{"compound": "Zr2SrBaO6", "space_group": "Fm-3m", "system": "-2.4% (001) biaxial strain", "method": "LDA", "energy relative to the unstrained cell [meV/atom]": 22.53, "mean in-plane stress, positive in tension [GPa]": -11.10}
{"compound": "SnPtS4", "space_group": "P-3m1", "system": "+1% biaxial strain in the (0001) plane", "method": "PBE+D3(BJ)", "energy relative to the unstrained cell [meV/atom]": 2.170, "mean in-plane stress, positive in tension [GPa]": 1.733}
{"compound": "ordered Si0.25Ge0.75", "space_group": "P3m1", "system": "+0.75% (0001) biaxial strain", "method": "LDA", "energy relative to the unstrained cell [meV/atom]": 1.450, "mean in-plane stress, positive in tension [GPa]": 1.419}
{"compound": "SnPbI6", "system": "freestanding sheet, +4.8% in-plane biaxial strain", "method": "SevenNet-0 (machine-learned potential)", "energy relative to the unstrained cell [meV/atom]": 10.38, "mean in-plane stress, positive in tension [N/m]": 0.472}
{"compound": "ordered Sn0.1Si0.4Ge0.5", "space_group": "I-4m2", "system": "-1% strain applied along the [110] axis", "method": "GFN1-xTB (tight binding)", "energy relative to the unstrained cell [meV/atom]": 0.528, "uniaxial stress, positive in tension [GPa]": -0.698}
{"compound": "CuKH3", "space_group": "I4/mcm", "system": "+3% (001) biaxial strain", "method": "r2SCAN", "energy relative to the unstrained cell [meV/atom]": 2.521, "mean in-plane stress, positive in tension [GPa]": 1.486}
{"compound": "MoSnS4", "space_group": "P-6m2", "system": "[0001] axis strained by +4.5%, remaining dimensions unchanged", "method": "PET-OMat-S+D3(BJ) (machine-learned potential)", "energy relative to the unstrained cell [meV/atom]": 5.115, "uniaxial stress, positive in tension [GPa]": 1.538}
{"compound": "MnGeN2", "space_group": "P3m1", "system": "-1% biaxial strain in the (0001) plane", "method": "SevenNet-0 (machine-learned potential)", "remark": "not the ground state", "energy relative to the unstrained cell [meV/atom]": 0.955, "mean in-plane stress, positive in tension [GPa]": -1.262}
{"compound": "VTa3O10", "space_group": "Pm", "system": "(001) in-plane biaxial strain of +1.6%, no out-of-plane cell relaxation", "method": "SevenNet-l3i5 (machine-learned potential)", "energy relative to the unstrained cell [meV/atom]": 7.232, "mean in-plane stress, positive in tension [GPa]": 4.929}
{"compound": "ordered Sn0.5Ge0.5Te", "space_group": "C2/m", "system": "(100) in-plane biaxial strain of +1.5%, no out-of-plane cell relaxation", "method": "PBE", "energy relative to the unstrained cell [meV/atom]": 3.412, "mean in-plane stress, positive in tension [GPa]": 1.145}
{"compound": "ordered In0.5Ga0.5S", "space_group": "P-6m2", "system": "(0001) in-plane biaxial strain of +2%, no out-of-plane cell relaxation", "method": "PET-OMAD-S+D3(BJ) (machine-learned potential)", "energy relative to the unstrained cell [meV/atom]": 6.462, "mean in-plane stress, positive in tension [GPa]": 2.236}
{"compound": "Zn2CdMg3O6", "space_group": "Cm", "system": "(001) in-plane biaxial strain of +2.4%, no out-of-plane cell relaxation", "method": "PBEsol", "energy relative to the unstrained cell [meV/atom]": 11.15, "mean in-plane stress, positive in tension [GPa]": 6.152}
{"compound": "KBiHf2O6", "space_group": "Amm2", "system": "+2.4% biaxial strain in the (001) plane", "method": "PET-OMAD-S (machine-learned potential)", "energy relative to the unstrained cell [meV/atom]": 14.06, "mean in-plane stress, positive in tension [GPa]": 6.568}
{"compound": "Ti2ZnCdO6", "space_group": "R3", "system": "(0001) in-plane biaxial strain of +1%, no out-of-plane cell relaxation", "method": "MACE-MPA-0 (machine-learned potential)", "energy relative to the unstrained cell [meV/atom]": 2.956, "mean in-plane stress, positive in tension [GPa]": 4.049}
{"compound": "lithium niobite (NbLiO2)", "system": "-0.5% (0001) biaxial strain", "method": "PBE", "energy relative to the unstrained cell [meV/atom]": 0.929, "mean in-plane stress, positive in tension [GPa]": -2.626}
{"compound": "Sr2TiNbO6", "space_group": "P4/mmm", "system": "+1.6% uniaxial strain along [100]", "method": "MACE-MPA-0 (machine-learned potential)", "energy relative to the unstrained cell [meV/atom]": 2.784, "uniaxial stress, positive in tension [GPa]": 4.194}
{"compound": "MgTe3", "space_group": "P-42_1m", "system": "-1% (001) biaxial strain", "method": "PET-MAD-S 1.6 (machine-learned potential)", "energy relative to the unstrained cell [meV/atom]": 1.955, "mean in-plane stress, positive in tension [GPa]": -0.916}
{"compound": "Li2GeMoO6", "space_group": "R-3", "system": "shear strain of +3% between the [11-20] and [1-100] directions", "method": "PBEsol", "energy relative to the unstrained cell [meV/atom]": 3.235, "shear stress [GPa]": 3.639}
{"compound": "ordered W0.5Mo0.5S2", "system": "freestanding sheet, uniaxial strain εxx = +0.8%, x ∥ shortest lattice vector", "method": "PET-OMat-S+D3(BJ) (machine-learned potential)", "energy relative to the unstrained cell [meV/atom]": 0.724, "uniaxial stress, positive in tension [N/m]": 0.987}
{"compound": "PtMn3N", "space_group": "R-3m", "system": "+1% (10-10) biaxial strain", "method": "PET-OMat-S (machine-learned potential)", "energy relative to the unstrained cell [meV/atom]": 2.493, "mean in-plane stress, positive in tension [GPa]": 3.074}
{"compound": "GaInPAs", "space_group": "R3m", "system": "+1.2% (0001) biaxial strain", "method": "PET-MAD-S 1.6 (machine-learned potential)", "energy relative to the unstrained cell [meV/atom]": 2.772, "mean in-plane stress, positive in tension [GPa]": 1.508}
{"compound": "Al4As3Sb", "space_group": "Pmm2", "system": "-1.6% biaxial strain in the (100) plane", "method": "PET-MAD-S 1.6 (machine-learned potential)", "energy relative to the unstrained cell [meV/atom]": 5.111, "mean in-plane stress, positive in tension [GPa]": -2.139}
{"compound": "rhombohedral TiBaO3", "system": "-3% strain applied along the [0001] axis", "method": "rigid-ion Morse (force field)", "remark": "doubtful", "energy relative to the unstrained cell [meV/atom]": 11.59, "uniaxial stress, positive in tension [GPa]": -9.692}
{"compound": "InBiSe2Te", "system": "freestanding sheet, +1% in-plane biaxial strain", "method": "PBEsol", "energy relative to the unstrained cell [meV/atom]": 1.204, "mean in-plane stress, positive in tension [N/m]": 0.821}
{"compound": "Cd4SSe3", "space_group": "Cm", "system": "+3% uniaxial strain along [010]", "method": "Stillinger-Weber (force field)", "energy relative to the unstrained cell [meV/atom]": 6.252, "uniaxial stress, positive in tension [GPa]": 2.452}
{"compound": "SnMg2Br6", "system": "freestanding sheet, +1.6% in-plane biaxial strain", "method": "PBE", "energy relative to the unstrained cell [meV/atom]": 2.547, "mean in-plane stress, positive in tension [N/m]": 0.522}
{"compound": "CsCl-type ZrCu", "system": "+3% (111) biaxial strain", "method": "EAM (force field)", "energy relative to the unstrained cell [meV/atom]": 20.86, "mean in-plane stress, positive in tension [GPa]": 6.236}
{"compound": "Ni2SiO4", "space_group": "Fd-3m", "system": "-1.2% (111) biaxial strain", "method": "rigid-ion Morse (force field)", "energy relative to the unstrained cell [meV/atom]": 3.510, "mean in-plane stress, positive in tension [GPa]": -5.053}
{"compound": "Ga2InAs3", "space_group": "Imm2", "system": "+3% strain applied along the [001] axis", "method": "SevenNet-0 (machine-learned potential)", "energy relative to the unstrained cell [meV/atom]": 3.505, "uniaxial stress, positive in tension [GPa]": 1.533}
{"compound": "Ti3HfCN3", "space_group": "Amm2", "system": "+2.25% biaxial strain in the (100) plane, other dimensions held", "method": "GFN1-xTB (tight binding)", "energy relative to the unstrained cell [meV/atom]": 15.33, "mean in-plane stress, positive in tension [GPa]": 10.14}
{"compound": "WO2Cl2", "space_group": "Pmc2_1", "system": "-1% strain applied along the [100] axis", "method": "rev-vdW-DF2", "energy relative to the unstrained cell [meV/atom]": 0.395, "uniaxial stress, positive in tension [GPa]": -0.282}
{"compound": "ordered NiGe0.5Si0.5", "space_group": "Pmc2_1", "system": "-3% (001) biaxial strain", "method": "PBE", "remark": "doubtful: it includes the strain energy of another functional's geometry", "energy relative to the unstrained cell [meV/atom]": 26.90}